First-principles data

DFT-PBEsol gives niobium dioxide (NbO₂) [Pbca] a density of states N(E) averaged over approximately EF ± 0.4 eV of 0.521 states/eV per atom and a total energy with respect to the I41/a structure of 44.93 meV per atom.

revTPSS gives Pt4SiGe3 [Pm] a calculated band gap of 0.00 eV.